formula & symmetry & theory & result \\
\hline
monoclinic Na$_2$Pt(SeO$_3$)$_2$ & C2/m, monoclinic & r2SCAN shifted to the HSE06 gap & index of refraction for 589 nm light polarized perpendicular to the bc-plane 1.80; refractive index for 589 nm light polarised parallel to the c-axis 1.86; n (E ∥ b, λ = 589 nm) 2.04 \\
orthorhombic CoPO$_4$ & Cmcm, orthorhombic & r2SCAN+U shifted to the HSE06 gap & refractive index n along [100] at λ = 589 nm 2.03; n (E ∥ b, λ = 589 nm) 2.64; refractive index for 589 nm light polarised parallel to the c-axis 2.10 \\
orthorhombic Mg$_2$AsN$_3$ & Cmc2$_1$, orthorhombic & r2SCAN shifted to the HSE06 gap & refractive index n along [100] at λ = 589 nm 2.11; n (E ∥ b, λ = 589 nm) 2.09; refractive index for 589 nm light polarised parallel to the c-axis 2.13 \\
rhombohedral Li$_4$Dy$_3$TmTe$_8$ & R$\bar{3}$m, rhombohedral & r2SCAN+rVV10 shifted to the HSE06 gap & refractive index perpendicular to the c axis at 589 nm 3.24; refractive index for 589 nm light polarised parallel to the c-axis 2.97 \\
Tl2NiCrF6 & I4/mmm & r2SCAN+U shifted to the HSE06 gap & refractive index perpendicular to the c axis at 589 nm 1.98; refractive index for 589 nm light polarised parallel to the c-axis 1.84 \\
monoclinic Li$_5$PaO$_5$ & C2/m, monoclinic & r2SCAN shifted to the HSE06 gap + SOC & n (λ = 589 nm, E at 15° to c) 1.79; n (E ∥ b, λ = 589 nm) 1.80; refractive index for 589 nm light polarised at an angle of 36° to the a-axis 1.83 \\
trigonal RbKReF$_6$ & P$\bar{3}$1c, trigonal & r2SCAN shifted to the HSE06 gap & refractive index perpendicular to the c axis at 589 nm 1.49; refractive index for 589 nm light polarised parallel to the c-axis 1.48 \\
monoclinic LaCuMgS$_3$ & P2$_1$/m, monoclinic & r2SCAN shifted to the HSE06 gap & n (λ = 589 nm, E at 50° to c) 2.66; n (E ∥ b, λ = 589 nm) 2.79; refractive index for 589 nm light polarised at an angle of 36° to the a-axis 2.86 \\